Calculations on diamond-cubic Ge(001) surface [#227] (8.6-Å-thick slab passivated with hydrogen) with HSE06 yield an electron affinity of 3.4 eV.

With LDA, we obtain for a (11-20) slab of Mn-Bi compound MnBi [#194] (4.1 Å thick) a net moment of 1.5 μB per atom.

Calculations on a nanosheet of Sb2Se3 [#62] (2 monolayers) with PBE+D3(BJ) yield a cleavage energy of 0.6 J/m².

Calculations on a nanosheet of W4Te3S5 with PET-OMat-S (machine-learned potential) yield an energy of formation of -0.5 eV per atom.